First-principles data

hybrid DFT (HSE06) gives a (100)-cut slab of AlCu5Zn2 (t_film ≈ 7 Å, surface ∥ parent {110}_tet, In replacing the outermost Al) a work function Φ of 4.30 eV.
DFT (r2SCAN) predicts that a (110)-cut slab of Fe4Ge (thickness ≈ 9 Å, Mo substituted for the outermost Fe) (remark: doubtful) has a work function Φ of 4.10 eV.
hybrid DFT (HSE06) predicts that a (001)-cut slab of CuHfSi4Zr (≈7-Å-thick layer with the outermost Cu substituted by Au, indices in the ordered crystal's lattice basis) has a work function Φ of 4.46 eV.
DFT (r2SCAN) gives the (100) surface of LaTeSe2O (space group P4/nmm) (8.2 Å film) a work function Φ of 4.59 eV.
DFT (r2SCAN) predicts that a (100)-oriented surface of Cu4Pt3 (space group #139) (slab thickness = 4.1 Å) has a work function Φ of 4.85 eV.
WC predicts that a (101)-oriented surface of CuTa5W4 (space group #123) (slab thickness = 12.6 Å) has a work function Φ of 3.59 eV.
DFT (PBEsol) predicts that the (001) surface of TiNb (space group P4/nmm) (12.8 Å film) has a work function Φ of 3.45 eV.
hybrid DFT (HSE06) predicts that a (110)-oriented surface of AgInLaMg (space group #216) (slab thickness = 7.7 Å) has a work function Φ of 3.52 eV.
DFT (PBEsol) predicts that a (110)-oriented surface of Mo2V (space group #63) (slab thickness = 12.0 Å) has a work function Φ of 3.84 eV.
DFT (r2SCAN) gives the (110) surface of CeSi2 (space group I41/amd) (7.1 Å film) a work function Φ of 3.71 eV.
hybrid DFT (HSE06) gives a (001)-oriented surface of Al2Pt8Rh (space group #12) (slab thickness = 11.8 Å) a work function Φ of 4.83 eV.
DFT (PBEsol) predicts that a (100)-oriented surface of Ir8Rh (space group #139) (slab thickness = 8.1 Å) has a work function Φ of 5.05 eV.